Computed values

* α-Al2O3 (R-3c), La on Al's site next to a vacancy of O, charge -1, spin 1/2, about C1 symmetry, nucleus: Al with 5 O at 1.85 to 2.08 Å, 2.85 Å from the atom with the most spin: hybrid DFT (HSE06) (remark: the isotropic part lacks core polarization) ²⁷Al isotropic hyperfine coupling constant 231 MHz, axial part b of the aluminum-27 hyperfine interaction (A∥ = A_iso + 2b) 9.31 MHz
* wurtzite aluminum nitride, Ge–Sc defect pair (Ge_{Al}–Sc_{Al}), charge 0, spin 1/2, about C1 symmetry, nucleus: Al with 4 N at 1.88 to 1.90 Å, 5.23 Å from the atom with the most spin: PBEsol on HSE06 geometries (remark: this charge is never the stable one; rough, as it's sensitive to the k-mesh; the isotropic part lacks core polarization) ²⁷Al isotropic hyperfine coupling constant 21.0 MHz, axial part b of the aluminum-27 hyperfine interaction (A∥ = A_iso + 2b) 0.55 MHz